DFT results

| formula | case | theory | remark | result |
|---|---|---|---|---|
| Ru(cyclo-CCHCHCHCHCH)* → Ru* + cyclo-CCHCHCHCHCH* on Ru(0001) | - | rev-vdW-DF2 | this method puts whole depositions too far uphill | ΔE of reaction with adsorbates at infinite separation 0.09 eV |
| bare (100) face of TiN | reaction APTES → C9H22NO3Si* + H* (by N-H scission, with the H going to the surface's N; APTES = (3-aminopropyl)triethoxysilane), supercell area of 1.16 nm² | RPBE//r2SCAN+rVV10 | not checked against measurements; the product is barely a minimum | reaction energy with the products still adsorbed, referenced to the separated reactants 1.50 eV |
| hydrogenated amorphous silicon carbonitride (a-SiCN:H, 39 at.% H, Si36N22C28H54 cell) | reaction Si-CH3 + HCl → Si-Cl + CH4 of one molecule with one Si-CH3 bond, at one 1.87 Å bond taken as typical, where the attacked silicon bonds to 1 H and 3 C and the departing carbon to 3 H and 1 Si, making angles of 105°, 113° and 114° with the bond | r2SCAN+rVV10 | this method missed its lab check on reaction energies; the glass is a bond-switching model | overall reaction energy from the separated molecule and glass to the reacted glass and gaseous by-product (negative if exothermic) -1.22 eV |
| OCH(O)NCHO* → NCHO* + HCOO* on Cu(111) | - | optB88-vdW//rev-vdW-DF2 | not checked against measurements | ΔE of reaction with adsorbates at infinite separation -0.51 eV |
| reaction MoH(Cp)* → MoH* + (Cp)* on Si-terminated Mo3Si(110) | - | optB88-vdW//rev-vdW-DF2 | this method puts whole depositions too far uphill | ΔE of reaction with adsorbates at infinite separation 1.88 eV |
| decomposition of adsorbed MoO(NH2)Cl3 to adsorbed MoOCl3 and NH2 over the Mo/N-terminated (001) surface of β-Mo2N | - | r2SCAN+rVV10//rev-vdW-DF2 | this method puts whole depositions too far uphill | ΔE of reaction with adsorbates at infinite separation -0.19 eV |
| the reaction COOH* → CO2* + H* on Sc/Si-terminated ScSi(010) (axes c < a < b) | - | RPBE//rev-vdW-DF2 | not checked against measurements; the program warned about an electronic state | ΔE of reaction with adsorbates at infinite separation -0.91 eV |
| bond-breaking step that turns adsorbed SiHCH3 into adsorbed SiCH3 plus hydrogen adatom on Ni/Si-terminated NiSi(111) | - | r2SCAN+rVV10//rev-vdW-DF2 | not checked against measurements | ΔE of reaction with adsorbates at infinite separation -1.14 eV |
| 4H-polytype SiC, (0001) surface with bilayer steps, remaining dangling bonds terminated by H | reaction CH3* → CH2* + H* (decomposition of an adsorbed fragment; the group's H moves to a surface C atom that is two bonds from its site) at two neighbouring atoms of a step's edge (C-CH3 and bare C), surface supercell of 2.62 nm² | ωB97M-V//r2SCAN+rVV10 with a CCSD(T) cluster correction | not checked against measurements | reaction energy -0.29 eV |
| amorphous phase of Ta2O5 | reaction Ta-O + HF → Ta-F + H-O of one molecule with one Ta-O bond, attack at the Ta of one TaO6 unit, 1.84 Å bond taken as typical, leaving O shared by 2 Ta with a bridging angle of 145° | r2SCAN+rVV10 | this method missed its lab check on reaction energies; a learned potential made the glass; other bonds change too; the search is unsure in glasses with a metal; the attacked bond doesn't fully break | product-state energy with the free molecule plus empty glass as the zero of energy (negative = more stable) -0.07 eV |
| bond-breaking step that turns adsorbed AlHCl2 into adsorbed AlCl2 plus hydrogen adatom on Al/Sc-terminated Al3Sc(111) | - | r2SCAN+rVV10//rev-vdW-DF2 | this method puts whole depositions too far uphill | ΔE of reaction with adsorbates at infinite separation -0.47 eV |
| methylated amorphous SiO2 with 2.8 Si-CH3/nm² and 1.4 OH/nm² (model of SiOCH) | reaction O-[C4H12NSi]* + Ru(EtCp)(NC4H4) → O-Ru(NC4H4)* + [C4H12NSi]EtCp (Ru(EtCp)(NC4H4) = (ethylcyclopentadienyl)(pyrrolyl)ruthenium) at a full inhibitor layer of bis(dimethylamino)dimethylsilane (bound by SiMe2(NMe2)2 + H* → SiC4H12N* + C2H7N; 0.7 per nm²), supercell area of 1.45 nm² | ωB97M-V//r2SCAN+rVV10 | not checked against measurements; one patch of a glass that a learned potential made; the slab may have a lower form | reaction energy with the products still adsorbed, referenced to the separated reactants 3.12 eV; reaction energy between isolated reactants and isolated products 3.94 eV |
| a-Al2O3 slab with 7.2 surface OH per nm² | reaction OH* + nPrCOOH → C4H7O2* + H2O (nPrCOOH = butanoic acid), supercell area of 1.11 nm² | rev-vdW-DF2//r2SCAN+rVV10 | not checked against measurements; one patch of a glass that a learned potential made; other bonds change too; the slab has a lower form | reaction energy between isolated reactants and isolated products -0.66 eV; gaseous product desorption energy 0.33 eV |
| bond-breaking step that turns adsorbed CH2NH2 into adsorbed CHNH2 plus hydrogen adatom on Al/Co-terminated CoAl(110) | - | rev-vdW-DF2 | not checked against measurements | ΔE of reaction with adsorbates at infinite separation -0.33 eV |
| Si(CH3)2* → SiCH3* + CH3* on Co(0001) | - | r2SCAN+rVV10//rev-vdW-DF2 | not checked against measurements | ΔE of reaction with adsorbates at infinite separation -0.04 eV |
| the reaction Rh(cyclo[CCHCHCHCH])(CO)2* → Rh(CO)2* + cyclo[CCHCHCHCH]* on Si-terminated MnP-type RhSi(011) (axes b < a < c) | - | RPBE//rev-vdW-DF2 | this method puts whole depositions too far uphill | ΔE of reaction with adsorbates at infinite separation -0.36 eV |